Simulation summary

crystal  functional  remark  activation energy relative to the separately adsorbed reactants [eV]
surface reaction C2H5* + O* ⟶ C2H4* + OH* on the Ir(111) slab  rev-vdW-DF2  this method missed its lab check  1.17
surface reaction MoCl4* + B* ⟶ MoCl3* + BCl* on the Mo(110) slab  RPBE//rev-vdW-DF2  further bonds break past the saddle  0.92
surface reaction RuCl2(CO)3* + Zn* ⟶ RuCl(CO)3* + ZnCl* on the Ru(0001) slab  optB88-vdW//rev-vdW-DF2  the same calculation in rev-vdW-DF2 missed its lab check; only an estimate, as no saddle converged  0.42
reaction of adsorbed H2O with adsorbed O to form 2 adsorbed OH on the Al/Ni-terminated (110) surface of NiAl  optB88-vdW//rev-vdW-DF2  the same calculation in rev-vdW-DF2 missed its lab check  0.27